We ran PBEsol on r2SCAN geometries on an extra P atom in amorphous Cu50Zr50 (relaxed from the largest voids, mean over sites) (remark: the same calculation in r2SCAN missed its lab check; a learned potential made the glass; some hops end in hardly any well; single hops understate the barrier to diffusion) and found that its barrier of the easiest single hop is 1.05 eV.
We ran r2SCAN meta-GGA on Ba,W:Hf₀.₅Zr₀.₅O₂, orthorhombic Pbcn, 6.25% Ba + 6.25% W on cation sites (cell and ions relaxed to zero stress, single Hf₁₄Zr₁₄Ba₂W₂O₆₄ SQS cell) (remark: not checked against measurements) and found that its shortest edge of the pseudocubic cell is 5.008 Å, its middle edge of the pseudocubic cell is 5.198 Å and its longest edge of the pseudocubic cell is 5.698 Å.
We ran r2SCAN+rVV10//rev-vdW-DF2 on the reaction Ru(hfac)2(CO)2(g) + 6 (CH3)2NNH2(g) → Ru(s) + 6 CH3NCH2(g) + 6 HCN(g) + 6 CO(g) + H2(g) + 12 HF(g) (hfac: hexafluoroacetylacetonate) (remark: this method missed its lab check, putting depositions too far uphill) and found that its electronic reaction energy is 13.35 eV, its reaction free energy with each gas at 1 bar (200 °C) is -7.04 eV, its reaction free energy with each gas at 1 bar (300 °C) is -10.82 eV and its reaction free energy with each gas at 1 bar (400 °C) is -14.60 eV.
When an F atom (bonded to Ta; accepting an H bond from O; one of 4 alike) of intact adsorbed TaF5 on low-cristobalite SiO₂ (101) facet carrying trimethylsilyloxy groups at 2.4/nm² and OH at 2.4/nm² (surface coverage 0.61 nm⁻²) is calculated with PBEsol ΔSCF on r2SCAN+rVV10 geometries (remark: not checked against measurements; one of several forms of this termination), the core-level F 1s binding-energy shift (relative to F bonded to Ta in gaseous TaF5, a mean over 5 such atoms) is -2.51 eV.
When an O atom (bonded to 3 Ga; 3.86 Å from the defect) at interstitial H (charge +1; as a hydroxyl; nearest metals Ga at 2.3 Å, Ga at 2.4 Å, Ga at 2.4 Å, Ga at 2.5 Å and Ga at 2.9 Å) in Ga₂O₃ with an amorphous structure is calculated with r2SCAN meta-GGA (remark: not checked against measurements; a learned potential made the glass; without the cell's charged background, about 0.2 eV higher per unit of positive charge; with the core hole its sign may differ), the initial-state O 1s binding-energy shift (relative to its element's mean in the defect-free film) is 0.60 eV and the initial-state O 1s binding-energy shift (relative to the same atom without the defect) is 0.24 eV.
When an O atom (bonded to 3 Ga; to 1 In and 3 Ga without the defect; 2.79 Å from the defect) at an O vacancy holding two H (charge +2; as one H on metal and a hydroxyl; the missing O was bonded to 3 Ga; nearest metals Ga at 1.8 Å, Ga at 2.1 Å, Ga at 2.1 Å, Ga at 3.1 Å and Ga at 3.6 Å) in amorphous In-Ga mixed oxide with a molar In-to-Ga ratio of 1:5 is calculated with r2SCAN meta-GGA (remark: such values missed their lab check; a learned potential made the glass), the quadrupole coupling C_Q of ¹⁷O is 5.54 MHz and the field-gradient asymmetry η is 0.14.
When an O atom (bonded to 1 In and 2 Ga at 1.82 to 2.36 Å) in amorphous In-Ga-Zn oxide (In:Ga:Zn = 2:3:1) (defect-free, quenched sample 3) is calculated with LAK on r2SCAN geometries (remark: such values missed their lab check; a learned potential made the glass), the quadrupole coupling C_Q of ¹⁷O is 4.03 MHz.
We ran PBEsol ΔSCF on r2SCAN+rVV10 geometries on a C atom (in C6H16NSi; bonded to 3 H and C; one of 4 alike) of the adsorbed product of the step SiH3* → SiH2* + H* (earlier: SiH3(NiPr2) dissociates at its bond to NiPr2) on pristine α-Al₂O₃(0001) (surface coverage 0.73 nm⁻²) (remark: not checked against measurements; the product may have lower forms) and found that its core-level C 1s binding-energy shift (relative to C bonded to 3 H and C in gaseous SiH3(NiPr2)) is -1.20 eV.
When an interstitial Mg impurity in hydrogenated silicon carbonitride dielectric (amorphous SiCN:H, [H] = 21 at.%) (q = +2, midgap Fermi level, mean over the most stable site in each supercell) is calculated with DD-PBE0 on r2SCAN geometries (remark: not checked against measurements; the glass is a bond-switching model; the guest binds to a flaw of the glass in some cells), the solution energy (against a free Mg atom) is -2.01 eV.
We ran HSE06 hybrid DFT on a defect pair of carbon on the silicon site and oxygen substituting for carbon in 4H-CSi (4H polytype, charge +1, spin 1/2, on the hexagonal site of C and the quasi-cubic site of Si, about Cs symmetry, nucleus: C with 1 C at 1.56 Å and 3 Si at 1.91 to 1.95 Å, 1.56 Å from the atom with the most spin, mean of 3 alike) and found that its principal ¹³C hyperfine value (smallest in size) is -17.9 MHz, its principal ¹³C hyperfine value (middle in size) is -23.2 MHz, its principal ¹³C hyperfine value (largest in size) is -25.3 MHz and its core-polarization part of the isotropic ¹³C hyperfine coupling is 0.51 MHz.
When a t-HfO₂ (101) slab in vacuum (P42/nmc, 3 cation layers) (indices based on a 3.6 × 3.6 × 5.2 Å unit cell, F substituted for 4 O per 45 Å² on each face, 2 F per O removed) is calculated with r2SCAN+rVV10 (remark: not checked against measurements; the bare film is only metastable; it may have no barrier to the lower form; only metastable), the energy change from the bare film (per O replaced by 2 F, taking up HF and giving off H2O, negative if favorable) is -1.537 eV and the change in ionisation energy from the bare film (from the bulk band edge, mean of both faces) is 2.86 eV.
We ran HSE06 on r2SCAN+rVV10 geometries on wurtzite-type AlN with magnesium substituted on 37.5% and molybdenum on 12.5% of the cation sites (zero stress, single Al₂₄Mg₁₈Mo₆N₄₈ SQS, homogeneous polarization switching via the nonpolar h-BN-like phase) (remark: an electronic state is unsure; a structure has almost no gap, so the k-mesh may be too coarse; a structure wasn't relaxed in its final electronic state) and found that its calculated band gap (at the transition state) is 0.43 eV.
We ran rev-vdW-DF2//r2SCAN+rVV10 on CF₂ on AlN(101̄0) capped by one F per surface Al and one H per surface N (adsorbed as the whole molecule, 1.08 per square nanometre) (remark: not checked against measurements; at best metastable, as a reacted form is lower in r2SCAN+rVV10) and found that its adsorption energy (negative if bound) is -0.35 eV.
We ran binary-encounter-Bethe (BEB) theory on G0W0 levels//ωB97X-D3(BJ) on gaseous Te(tBu)2 (name: bis(tert-butyl)tellurium) (remark: not checked against measurements) and found that its electron energy at the peak of the ionization cross section is 66 eV.
When an O atom (bonded to 2 In and 1 Ga at 1.87 to 2.15 Å) in amorphous In-Ga mixed oxide with a molar In-to-Ga ratio of 1:2 (quenched sample no. 8, free of defects) is calculated with LAK on r2SCAN geometries (remark: such values missed their lab check; a learned potential made the glass), the quadrupole coupling C_Q of ¹⁷O is 4.78 MHz.
When Sc- and H-doped o-Hf₀.₅Zr₀.₅O₂ (Pca2₁), Sc on 3.12% of cation sites and H on 1.56% of anion sites (cell and ions relaxed to zero stress, single Zr₁₆Hf₁₅ScO₆₃H SQS cell) is calculated with r2SCAN meta-GGA (remark: not checked against measurements), the calculated band gap (counting any defect levels) is 4.54 eV.
We ran HSE06-D3(BJ)//r2SCAN+rVV10 on the reaction GaCH3(g) + H* → GaH(CH3)* (insertion in a surface bond) at a surface Ge atom on hydrogen-terminated Ge(001)-2×1 surface (2.56 nm² supercell) (remark: not checked against measurements; a lower path may exist) and found that its activation barrier (from the adsorbed state) is 0.83 eV, its transition-state energy (relative to the separated reactants) is 0.11 eV and its reverse barrier is 1.60 eV.
When Br trapped at a vacancy of W in WN (space group Pm-3m) is calculated with RPBE on rescaled r2SCAN geometries (remark: not checked against measurements; the lowest interstitial has a host atom off its site, which may take a high barrier to reach; in the undisturbed crystal it would dissolve less, bind to vacancies much more strongly and perhaps move faster; the small cell strains the interstitial, raising its energy), the log10 of the vacancies per host atom needed to trap half of the Br (100 °C) is -57.7, the log10 of the vacancies per host atom needed to trap half of the Br (400 °C) is -32.0 and the log10 of the vacancies per host atom needed to trap half of the Br (800 °C) is -20.1.
When a supported Pd_3 cluster on W(110) with a half-monolayer (2×1) adlayer of O in 3-fold hollows (lowest-energy structure found, unreacted with the surface) is calculated with r2SCAN+rVV10 (remark: this method missed its lab check; rests on an intact structure that is metastable against reacting with the surface; this method wrongly makes the bulk metal magnetic), the energy per atom relative to the bulk metal is 0.08 eV.
We ran binary-encounter-Bethe (BEB) theory on G0W0 levels//ωB97X-D3(BJ) on gaseous RuHF2 (name: difluorohydridoruthenium) (remark: not checked against measurements) and found that its peak total electron-impact ionization cross section is 8.13 Å² and its electron energy at the peak of the ionization cross section is 98 eV.
We ran RPBE on r2SCAN geometries on dissolved In in Ni₂Si (space group Pnma, No. 62) (Δμi ≤ 0 and vacancy E_f ≥ 0 as the only bounds on the rich limits, no limits from other compounds) (remark: the same calculation in r2SCAN missed its lab check) and found that its equilibrium activation energy of diffusion by Ni vacancies, from its most stable site (Ni-rich) is 4.65 eV and its equilibrium activation energy of diffusion by Ni vacancies, from its most stable site (Si-rich) is 1.57 eV.
We ran HSE06 on r2SCAN geometries on an In atom (bonded to 5 O; to 6 O without the defect; 2.86 Å from the defect) at interstitial H (charge -1; as a hydroxyl; nearest metals Zn at 2.4 Å, Ga at 2.4 Å, Ga at 2.5 Å, Ga at 2.7 Å and In at 2.9 Å) in In-Ga-Zn oxide (amorphous, 3:2:1 metal atomic ratio) (remark: such values missed their lab check, which had only other elements; a learned potential made the glass; metals trap two of the electrons, and in HSE06 such forms are almost never as stable as charge +1; includes a lasting rearrangement of the glass) and found that its quadrupole coupling C_Q of ¹¹⁵In is -320 MHz.
We ran r2SCAN molecular dynamics on one impact of a neutral 5 eV H atom on rearranged amorphous Si₃N₄ with NH₂ and NH groups (normal incidence, aimed 0.1 Å from the highest Si atom, on a line passing 0.60 Å from H 0.7 Å above the top and 0.66 Å from N at the top, slab at 0 K, depth measured below the host's highest atom, negative above it) (remark: one trajectory, not a mean; a learned potential made the glass) and found that its distance from the projectile to its nearest atom (at 0.3 fs) is 2.82 Å, its distance from the projectile to its nearest atom (at 2.3 fs) is 2.21 Å, its distance from the projectile to its nearest atom (at 4.4 fs) is 1.61 Å, its distance from the projectile to its nearest atom (at 6.4 fs) is 1.07 Å, its distance from the projectile to its nearest atom (at 8.5 fs) is 0.82 Å and its distance from the projectile to its nearest atom (at 8.9 fs) is 0.84 Å.
When an O vacancy with added N near the interface of amorphous La2O3 on amorphous SiO2 (1.8 Å into the amorphous La2O3 from interface 1) is calculated with TASK (remark: one site in one model; a metastable level in HSE06; includes a wider rearrangement of the stack; the same calculation in HSE06 missed its lab check), the transition level above valence band of amorphous La2O3 (+2/+1) is 1.18 eV and the transition level above valence band of amorphous La2O3 (+1/0) is 2.32 eV.
When the Co-B pair (Co on Cu's site and interstitial B) in Cu (space group Fm3̄m, No. 225) (108-atom host supercell) is calculated with PBEsol on rescaled r2SCAN geometries (remark: not checked against measurements; the lone B has another site of nearly the same energy; the functionals find different magnetic states; only an order of magnitude, with no vibrational entropy), the log10 of the equilibrium pairing constant (the pairs' concentration over the product of the lone atoms', all per host atom, in dilute solution at 100 °C) is 11.2 and the log10 of the equilibrium pairing constant (the pairs' concentration over the product of the lone atoms', all per host atom, in dilute solution at 400 °C) is 6.5.
When iron substituting for hafnium in HfO₄Si (space group I4₁/amd, No. 141) (total magnetization (μB): 6 for q = 0, 5 for q = -1) is calculated with HISS (remark: the spin is unsure; such values missed their lab check), the effective phonon energy (charge 0, along the 0/-1 configuration coordinate) is 32 meV, the relaxation energy (charge -1, from the geometry of charge 0) is 1.61 eV, the Huang Rhys factor (charge -1, from the geometry of charge 0) is 44, the effective phonon energy (charge -1, along the 0/-1 configuration coordinate) is 32 meV and the emission width at 0 K (electron capture at charge 0) is 0.61 eV.
When the decomposition of surface-bound O₂ to 2 surface-bound oxygen atoms on Ir(111) already carrying 7.8 Cl per nm² (supercell area of 1.03 nm²) is calculated with harmonic transition-state theory on rev-vdW-DF2 (remark: this method missed its lab check on clean surfaces' barriers; the layer rearranges into a higher form than its reference, and a lower one may exist; the search may have missed a lower arrangement of the layer; any barrier to entering the layer is left out), the log10 of the reaction probability per collision from the gas (300 °C, if the layer doesn't block it) is 0.0.
When AlHCl₂ on Al/Ru-terminated RuAl(110) is calculated with r2SCAN+rVV10//rev-vdW-DF2 (remark: the same calculation in rev-vdW-DF2 missed its lab check on binding energies; some starts fell apart, so it may be short-lived; the slab's lower magnetic state isn't used), the harmonic free energy of adsorption at 10 Pa (200 °C) is -2.04 eV, the harmonic free energy of adsorption at 10 Pa (300 °C) is -1.79 eV and the harmonic free energy of adsorption at 10 Pa (400 °C) is -1.54 eV.
When a defect pair of a substitutional aluminum impurity and a vacancy in diamond (C) (charge 0, spin 1/2, about Cs symmetry, nucleus: C with 4 C at 1.53 to 1.54 Å, 5.17 Å from the atom with the most spin, mean of 2 alike) is calculated with HSE06 hybrid DFT, the isotropic ¹³C hyperfine coupling a is 11.8 MHz, the axial ¹³C hyperfine coupling b (A∥ = a + 2b) is 2.92 MHz, the net spin on the atom (in its Voronoi cell) is 0.020 electrons, the net s spin on the atom (in its PAW sphere) is 0.002 electrons and the net p spin on the atom (in its PAW sphere) is 0.014 electrons.
We ran r2SCAN meta-GGA on F trapped at a vacancy of Nb in Nb4N3 (space group I4/mmm) (the lowest of the inequivalent Nb sites, F next to 5 Nb and 12 N) (remark: not checked against measurements; the lowest interstitial has a host atom off its site, which may take a high barrier to reach) and found that its binding energy of interstitial F to the vacancy (positive if they attract, without zero-point energy) is 2.09 eV and its binding energy of interstitial F to the vacancy (positive if they attract, with zero-point energy) is 2.09 eV.
We ran HSE06 on r2SCAN+rVV10 geometries on a CuInP2S6-type monolayer of CuScP2Se6 (relaxed from a polar start, dipole pointing up) (remark: not checked against measurements; another form is lower than the polar one) and found that its calculated band gap is 2.42 eV.
We ran r2SCAN+rVV10//rev-vdW-DF2 on the elementary step MoI₄* → MoI₃* + I* on CH₃-covered Mo(110) with 7.1 preadsorbed CH₃ per nm² (supercell area of 1.12 nm²) (remark: the same calculation in rev-vdW-DF2 missed its lab check on clean surfaces' barriers; the layer rearranges into a higher form than its reference, and a lower one may exist; an adsorbed state may be short-lived) and found that its activation barrier from the adsorbed reactant is 0.45 eV.